CsMgBiBr6 [#149]; DFT-LDA; ΔH_f: -1.5 eV/atom
Ti2PdSb3 [#115]; SCAN; ΔH_f: -0.5 eV/atom
TaW2S4 [#12]; RPA@PBEsol (remark: doubtful: it includes the strain energy of another functional's geometry); ΔH_f: -0.7 eV/atom
Ti5S4 [#87]; DFT-LDA (remark: doubtful: it includes the strain energy of another functional's geometry); ΔH_f: -1.5 eV/atom
ordered SrZn1.5Cd0.5O3 [#5]; DFT (PBEsol); ΔH_f: -1.8 eV/atom
ErSBr [#59]; rVV10 (remark: doubtful); ΔH_f: -2.2 eV/atom
NiPdGaAl [#216]; r2SCAN meta-GGA; ΔH_f: -0.6 eV/atom
ordered Zn0.2Hg0.8S0.2Se0.2Te0.6 [#8]; DFT-LDA (remark: doubtful: it includes the strain energy of another functional's geometry); ΔH_f: -0.2 eV/atom
ordered Cd0.4Hg0.4Zn0.2S [#8]; HSE06 hybrid DFT; ΔH_f: -0.6 eV/atom
SrTiN2 [#129]; r2SCAN meta-GGA; ΔH_f: -1.6 eV/atom
NiAu4In [#123]; OFR2; ΔH_f: 0.0 eV/atom
YCu2Ag2Zn2 [#44]; HSE06 hybrid DFT; ΔH_f: -0.2 eV/atom
ordered GaP0.4As0.4Sb0.2 [#160]; optB88-vdW (remark: doubtful: it includes the strain energy of another functional's geometry); ΔH_f: -0.3 eV/atom
CaPdAuGa [#160]; PET-OMAD-S (machine-learned potential); ΔH_f: -0.6 eV/atom
ordered Mg0.25Hg0.25Zn0.5Te [#8]; HSE06 hybrid DFT; ΔH_f: -0.6 eV/atom
KAlMo2O8 [P-3m1]; mBEEF; ΔH_f: -2.6 eV/atom
In2OTe2 [I41md]; BEEF-vdW (remark: doubtful: it includes the strain energy of another functional's geometry); ΔH_f: -0.5 eV/atom
NbNi3Si4 [#146]; r2SCAN meta-GGA; ΔH_f: -0.3 eV/atom
RhAlCl6 [#5]; r2SCAN+D3(BJ); ΔH_f: -1.4 eV/atom
Sr2PtZn [#160]; PET-OMat-S (machine-learned potential); ΔH_f: -0.6 eV/atom
CaZr2Pt2 [#139]; r2SCAN meta-GGA; ΔH_f: -0.9 eV/atom
Rb3VSe4 [I-43m]; r2SCAN+SOC; ΔH_f: -1.2 eV/atom
LiAgAl2TeSe3 [#8]; PET-OMat-S (machine-learned potential); ΔH_f: -0.8 eV/atom
ordered K1.5Na0.5N2Br [#8]; DFT (PBEsol); ΔH_f: -0.8 eV/atom